Computed values

At the r2SCAN+rVV10 level, Ni-site Co (site 1 of 2) in FePdNi6 (space group P-6m2, no. 187) (1 of 18 replaced) shows a density of states within about 0.4 eV of the Fermi level of 0.977 states/eV per atom, a spin polarisation near the Fermi level of -69.99 %, a net spin moment of the cell of 24.61 μB and a largest spin moment on one atom of 3.236 μB.
At the r2SCAN meta-GGA level, the neutral Pt self-interstitial in CaPt2GeSi (space group P4/nmm, no. 129) (30-atom supercell) shows a density of states within about 0.4 eV of the Fermi level of 0.371 states/eV per atom.
According to r2SCAN meta-GGA, a neutral vacancy on the Sb sublattice (6-fold site) in kagome metal KV3Sb5 (27-atom supercell) has a density of states within about 0.4 eV of the Fermi level of 0.560 states/eV per atom.
According to GGA-PBEsol, a neutral interstitial C atom in Hf2SnSb3 (space group P-4m2, no. 115) (24-atom supercell) has a density of states within about 0.4 eV of the Fermi level of 0.311 states/eV per atom.
According to HISS, Sn-site Cd in Cu10Sn3 (space group P63/m, no. 176) (1 of 6 replaced) (remark: doubtful) has a density of states within about 0.4 eV of the Fermi level of 0.153 states/eV per atom.
At the SCAN+rVV10 level, a neutral vacancy on the Mo sublattice (site 3 of 4) in Ti3Mo4RuN8 (space group Cm, no. 8) (32-atom supercell) shows a density of states within about 0.4 eV of the Fermi level of 0.330 states/eV per atom.
At the r2SCAN meta-GGA level, YZrMo4 (space group F-43m, no. 216) shows a density of states within about 0.4 eV of the Fermi level of 0.866 states/eV per atom.
At the AM05 level, Cr-site Mo in ordered Hf0.5Zr0.5Cr2 (space group F-43m, no. 216) (1 of 16 replaced) shows a density of states within about 0.4 eV of the Fermi level of 0.796 states/eV per atom.
According to GGA-PBEsol, Se-site S in ordered ZrSiTe0.5Se0.5 (space group P4mm, no. 99) (25% S doping) (remark: doubtful: differences from other cells or methods may come from unequal k-meshes, smearings or other settings) has a density of states within about 0.4 eV of the Fermi level of 0.173 states/eV per atom.
At the AM05 level, a neutral Ga antisite on the Pt site (next to 3 Ca, 2 Ga and 4 Sn) in Ca2Pt2GaSn3 (space group Cm, no. 8) (32-atom supercell) shows a density of states within about 0.4 eV of the Fermi level of 0.333 states/eV per atom.
At the HISS level, a neutral vacancy on the Cd sublattice (site 2 of 2) in Cd3SnS4 (space group P4/mmm, no. 123) (32-atom supercell) shows a density of states within about 0.4 eV of the Fermi level of 0.131 states/eV per atom.
At the GGA-PBEsol level, IrRh2Co4 (space group C2/m, no. 12) shows a density of states within about 0.4 eV of the Fermi level of 1.421 states/eV per atom, a spin polarisation near the Fermi level of -16.76 % and a largest spin moment on one atom of 1.685 μB.
At the optPBE-vdW level, Ta-site Mg (site 3 of 3) in 4H(a)-TaSe2 (1 of 16 replaced) shows a density of states within about 0.4 eV of the Fermi level of 0.633 states/eV per atom.
At the GGA-PBEsol level, a neutral Co-on-Si antisite (next to 7 Co and 3 Ni) in Co3NiSi2 (space group Pmn21) (24-atom cell) shows a density of states within about 0.4 eV of the Fermi level of 0.866 states/eV per atom, a spin polarisation near the Fermi level of -29.40 %, a net spin moment of the cell of 10.47 μB and a largest spin moment on one atom of 1.874 μB.
According to optB88-vdW, A15 Nb3Ge (space group Pm-3n) has a density of states within about 0.4 eV of the Fermi level of 1.114 states/eV per atom.
According to optB88-vdW, Ir2Al3 (space group P-3m1) has a density of states within about 0.4 eV of the Fermi level of 0.485 states/eV per atom.
According to r2SCAN+rVV10+SOC, Ba-site La in BaMnAl3 (space group Pm-3m, no. 221) (1 of 8 replaced) (remark: doubtful) has a density of states within about 0.4 eV of the Fermi level of 0.335 states/eV per atom.
At the HSEsol level, a neutral vacancy on the Ag sublattice (site 1 of 2) in Ba5Ag2Sn (space group Fmmm, no. 69) (32-atom supercell) shows a density of states within about 0.4 eV of the Fermi level of 0.800 states/eV per atom.
At the HSE06 hybrid DFT level, LaZnGa3 (space group P-1, no. 2) shows a density of states within about 0.4 eV of the Fermi level of 0.258 states/eV per atom.
At the GGA-PBEsol level, Ni substituting for Ru (site 3 of 3) in Ru5Co2 (space group R-3m) (20% Ni) shows a density of states within about 0.4 eV of the Fermi level of 1.291 states/eV per atom, a spin polarisation near the Fermi level of -13.02 %, a net spin moment of the cell of 2.556 μB and a largest spin moment on one atom of 1.550 μB.
At the r2SCAN+rVV10 level, CoCuF6 (space group R-3, no. 148) (remark: doubtful: the run may have ended in a false, metastable or unconverged electronic or spin state) shows a density of states within about 0.4 eV of the Fermi level of 0.396 states/eV per atom and a spin polarisation near the Fermi level of -74.62 %.
According to HSEsol, Fe4Al3B2 (space group P4/mmm, no. 123) has a density of states within about 0.4 eV of the Fermi level of 0.172 states/eV per atom.
At the r2SCAN meta-GGA level, Al-site Cd in TiFe2Al (space group P4/mmm, no. 123) (25% Cd doping) (remark: doubtful) shows a density of states within about 0.4 eV of the Fermi level of 0.753 states/eV per atom, a net spin moment of the cell of 12.04 μB and a largest spin moment on one atom of 2.365 μB.
At the GGA-PBEsol level, Rh substituting for Fe (next to 8 Fe) in Fe3Si (space group Fm-3m) (1 in 24) shows a density of states within about 0.4 eV of the Fermi level of 1.018 states/eV per atom, a spin polarisation near the Fermi level of 21.33 %, a net spin moment of the cell of 33.44 μB and a largest spin moment on one atom of 2.458 μB.
At the HSE06 hybrid DFT level, Mg8Rh2Au (space group P-1, no. 2) shows a density of states within about 0.4 eV of the Fermi level of 0.289 states/eV per atom.
According to GGA-PBEsol, a neutral vacancy on the Hf sublattice (site 2 of 2) in ScHf3Ir12 (space group P4/mmm, no. 123) (32-atom supercell) has a density of states within about 0.4 eV of the Fermi level of 0.851 states/eV per atom.
According to MS2, Si3C2 (space group Imm2, no. 44) has a density of states within about 0.4 eV of the Fermi level of 0.082 states/eV per atom.
At the HSE06 hybrid DFT level, Hf3Fe2Ni (space group P4/mmm) shows a density of states within about 0.4 eV of the Fermi level of 0.504 states/eV per atom.
At the HSE06 hybrid DFT level, a neutral vacancy on the Ca sublattice (next to 7 Cu) in Ca4Cu3Al (space group Pmm2, no. 25) (32-atom supercell) shows a density of states within about 0.4 eV of the Fermi level of 0.518 states/eV per atom.
At the HSE06 hybrid DFT level, a neutral vacancy on the N sublattice (next to 3 Hf and 3 Zr) in HfZr2TaN4 (space group P3m1, no. 156) (32-atom supercell) shows a density of states within about 0.4 eV of the Fermi level of 0.264 states/eV per atom.
According to HSE06 hybrid DFT, Ga substituting for Si in Rh2AgSi (space group P4/mmm) (1 in 8) has a density of states within about 0.4 eV of the Fermi level of 0.345 states/eV per atom.
According to HSE06 hybrid DFT, Ag substituting for Pd (site 3 of 3) in La2Pd4GaAs3 (space group C222) (1 in 12) has a density of states within about 0.4 eV of the Fermi level of 0.350 states/eV per atom.